Computed values

Calculations on α-PbO2-type germanium dioxide (Pbcn, No. 60) ([010], [100] shear strain component = +1.5%) with PET-MAD-S 1.6 (machine-learned potential) yield a strain energy per atom of 1.114 meV/atom and a tangential stress of 2.590 GPa.
With HSE06+D3(BJ), we obtain for Hf$_{2}$TiTe$_{6}$ (P$\bar{3}$m1, No. 164) a frequency of the lowest Γ-point optical mode (negative values denote imaginary frequencies) of 27.18 cm-1.
With PBEsol, we obtain for Co2CuAl3 (Cmmm) a frequency of the lowest Γ-point optical mode (negative values denote imaginary frequencies) of 86.69 cm-1.
Calculations on MoTiSiGe$_{3}$ (C2, No. 5) with HSE06 (remark: without LO-TO splitting) yield a top zone-centre optical mode of 373 cm-1.
With SCAN+rVV10, we obtain for ordered In$_{0.5}$Ga$_{0.5}$S (I4/mcm, No. 140) (fixed InAlS$_{2}$ cell) a DOS within ~0.2 eV of E$_{F}$ of 0.046 states/eV per atom.
Calculations on YInSe2 (R-3m) with LDA (remark: doubtful: it includes the strain energy of another functional's geometry) yield a ΔE$_{f}$ of -1.30 eV/atom.
With r²SCAN, we obtain for Li$_{2}$CdGeBr$_{6}$ (R3, No. 146) a frequency of the lowest Γ-point optical mode (negative values denote imaginary frequencies) of 54.08 cm-1, a one-third of the trace of the high-frequency dielectric tensor of 4.427, a n$_{avg}$ (long-wavelength limit, mean over directions) of 2.104 and a Δn (n$_{e}$ − n$_{o}$) of 0.017.
With PET-MAD-S 1.6 (machine-learned potential), we obtain for GaAl2As2Sb (P3m1) a frequency of the lowest Γ-point optical mode (negative values denote imaginary frequencies) of 52.60 cm-1, a lattice thermal conductivity at 300 K, averaged over x, y and z of 26.40 W m-1 K-1, a lattice thermal conductivity κ$_{⊥}$ (normal to c) at 300 K of 29.19 W m-1 K-1, a c-axis κ$_{lat}$ at 300 K of 20.82 W m-1 K-1 and an isotopically pure lattice thermal conductivity κ$_{pure}$ at 300 K, averaged over x, y and z of 26.86 W m-1 K-1.
Calculations on Zr3Mo2 (R-3m) with HSE06 yield a DOS within ~0.2 eV of E$_{F}$ of 0.654 states/eV per atom.
With r²SCAN, we obtain for In$_{3}$Al$_{3}$NP$_{5}$ (P3m1, No. 156) a cell volume per atom of 21.3 Å³/atom.
With HSE06, we obtain for Ga$_{2}$AsBi (I$\bar{4}$2d, No. 122) (remark: doubtful: it includes the strain energy of another functional's geometry) a ΔE$_{f}$ of -0.22 eV/atom.
Calculations on MnAlSi (I4/mmm) with PET-OMat-S (machine-learned potential) yield a frequency of the lowest Γ-point optical mode (negative values denote imaginary frequencies) of 122.3 cm-1.
Calculations on SrPtGe$_{3}$ (Fmm2, No. 42) with r2SCAN+SOC yield a DOS within ~0.4 eV of E$_{F}$ of 0.304 states/eV per atom.
Calculations on A15 Ti$_{3}$Pd with r²SCAN yield a DOS within ~0.2 eV of E$_{F}$ of 1.273 states/eV per atom, a Hill shear modulus of 43.71 GPa, a VRH Young's modulus of 119.3 GPa, a C$_{11}$ of 222.3 GPa, a C$_{12}$ of 109.0 GPa and a C$_{44}$ of 36.73 GPa.
Calculations on ordered LaRuGe$_{0.5}$Si$_{0.5}$ (P4mm, No. 99) with PBEsol yield a cell volume per atom of 21.1 Å³/atom.
Calculations on WTa2S5Te (P3m1) with r2SCAN+D3(BJ) yield a ΔE$_{f}$ of -0.98 eV/atom.